Simulation summary

Sc4Pt6Al7 (space group Im-3m)
functional: DFT (PBE)
energy of formation: -0.91 eV per atom